Simulation summary

PET-MAD-S 1.6 (machine-learned potential) gives BiTi (P2_13, No. 198) a V/N of 21.7 Å^3/atom. r2SCAN meta-GGA gives the (110) facet of Sc4Y (I4/m, No. 87) (10.4 Å thick film) a density of states within about 0.2 eV of the Fermi energy of 1.911 states/eV per atom. HSE06 hybrid DFT predicts that In substituting for Ga in LaPdGa (P-6m2) (1 in 12) has a density of states within about 0.4 eV of the Fermi energy of 0.614 states/eV per atom. HSE12 gives a sheet of LuH2Br an ionisation energy of 5.45 eV. PET-MAD-S 1.6 (machine-learned potential) predicts that Al2Mo4WTa (R-3m, No. 166) has a lowest optical phonon frequency at Γ (imaginary shown as negative) of 90.15 cm⁻¹. r2SCAN meta-GGA predicts that the (100) facet of GdCsTe4 (P4/nbm, No. 125) (6.8 Å thick film) has an ionisation energy of 4.91 eV. r2SCAN+D3(BJ) predicts that a freestanding sheet of VTiHfSe6 (Cm, No. 8) (2L) has an energy of cleavage of 0.42 J m-2. MACE-MPA-0 (machine-learned potential) gives the (11-20) facet of MoTaN2 (P-3m1, No. 164) (8.6 Å thick film) a γ_surf of 1.94 J m-2. r2SCAN meta-GGA gives a neutral O vacancy (next to 1 Mo and 1 Nb) in VNbMo2O10 (P4mm) (28-atom cell) an average outward displacement of the defect's nearest neighbors of -0.052 angstrom and a max. displacement of host atoms of 0.795 angstrom. DFT (PBEsol) gives Zn2CuRu (R-3m, No. 166) a compression modulus of 169 GPa. rVV10 gives GaAlSe3 (Cmc21) an electron effective mass of 0.12 m_0. rVV10 gives hafnium replacing bismuth (Hf_Bi) in rhombohedral bismuth selenide (1 out of 14) an energy of substitution of -1.80 eV. DFT (PBEsol) gives a neutral boron vacancy (V_B) (next to 6 Ir) in Rh3Ir3Pu2B4 (P6/mmm, No. 191) (calculated in a cell of 24 atoms) a density of states within about 0.4 eV of the Fermi energy of 1.082 states/eV per atom, a spin polarization around the Fermi energy of 73.26 %, a cell spin magnetic moment of 20.68 Bohr magnetons and a largest single-site spin moment (m_max) of 4.828 Bohr magnetons. r2SCAN+rVV10 gives the (10-10) facet of Al3ZnTi2 (P6_3/mmc, No. 194) (4.4 Å thick film) a work function Φ of 4.21 eV. r2SCAN meta-GGA gives a neutral Zr vacancy (site 3 of 3) in Hf2Zr5C7 (R-3m) (42-atom cell) a density of states within about 0.4 eV of the Fermi energy of 0.264 states/eV per atom. HISS predicts that the (100) facet of GaCd2AgSe4 (I-42m, No. 121) (9.0 Å thick film) has a theoretical bandgap of 2.21 eV. As measured, bulk GaCd2AgSe4 (phase not stated) has a band gap of 1.74 eV (77 K, approximate value). HSE06 hybrid DFT gives the (11-20) facet of BiCo2O6 (P-31m, No. 162) (4.9 Å thick film) a total magnetic moment per atom of 0.33 μB per atom. r2SCAN meta-GGA predicts that a neutral tin vacancy (V_Sn) in Sn3CoAg2Se8 (R-3m, No. 166) (28-atom host supercell, chemical potentials taken from the elemental phases) (remark: doubtful: it includes the strain energy of another functional's geometry) has a formation enthalpy of 3.11 eV. PET-OMat-S (machine-learned potential) predicts that Br substituting for Se (site 1 of 4) in TaWS2Se2 (Pm) (1 in 8) (remark: doubtful: it includes the strain energy of another functional's geometry) has an energy of substitution of 0.99 eV. r2SCAN meta-GGA predicts that a neutral phosphorus self-interstitial (P_i) in InB4P5 (Cm, No. 8) (calculated in a cell of 30 atoms) has a density of states within about 0.4 eV of the Fermi energy of 0.083 states/eV per atom. WC predicts that ordered Hf0.5Zr2.5In4 (Cmmm, No. 65) (remark: doubtful: it includes the strain energy of another functional's geometry) has an alloy formation enthalpy from the P4/mbm parent compounds Hf3In4 and Zr3In4 of -5.690 meV atom⁻¹. DFT (PBEsol) predicts that CoPtAl2 (P21) has a formation energy per atom of -0.72 eV/atom. AM05 predicts that magnesium replacing zinc (Mg_Zn) (site 1 of 2) in Zn3Sr (Pmmn, No. 59) (doped with 16.7% magnesium) has a density of states within about 0.4 eV of the Fermi energy of 0.531 states/eV per atom. DFT (PBEsol) predicts that Al4CdSb4Se (Cm, No. 8) has a mh* (harmonic average over directions) of 0.193 m_0 and a median optical transition energy E_med of 3.562 eV. AM05 predicts that tin replacing titanium (Sn_Ti) in titanium disulfide (TiS2) (I4_1/amd, No. 141) (1 out of 8) (remark: doubtful: it includes the strain energy of another functional's geometry) has an energy of substitution of 3.43 eV. r2SCAN+D3(BJ)-ATM predicts that Pd3Ge (I4/mcm) has a density of states within about 0.4 eV of the Fermi energy of 0.298 states/eV per atom. r2SCAN+rVV10 gives gold replacing zinc (Au_Zn) (site 2 of 6) in Zn6MgSe5Te2 (R3m, No. 160) (1 out of 18) (remark: doubtful: it includes the strain energy of another functional's geometry) an energy of substitution of 1.63 eV. TM predicts that the (110) facet of Zn2AgPd (Fm-3m, No. 225) (8.7 Å thick film) has a theoretical bandgap of 0.00 eV. r2SCAN meta-GGA predicts that a neutral nickel vacancy (V_Ni) (site 4 of 4) in Ni9PdPt2 (P4/mmm, No. 123) (calculated in a cell of 48 atoms) has a density of states within about 0.4 eV of the Fermi energy of 1.128 states/eV per atom, a spin polarization around the Fermi energy of -73.06 %, a cell spin magnetic moment of 33.18 Bohr magnetons and a largest single-site spin moment (m_max) of 0.932 Bohr magnetons. LAK predicts that lead replacing gallium (Pb_Ga) (site 2 of 2) in AlGaB2N4 (P3m1, No. 156) (doped with 12.5% lead) has a cell spin magnetic moment of 1 Bohr magnetons and a largest single-site spin moment (m_max) of 0.296 Bohr magnetons. HSE06 hybrid DFT predicts that the (11-20) facet of Sn2Pd4MgSr (R-3m, No. 166) (11.3 Å thick film) has a theoretical bandgap of 0.00 eV. r2SCAN meta-GGA predicts that Se substituting for S in Sc4SbS2 (P21/m) (1 in 8) has an energy of substitution of 0.82 eV.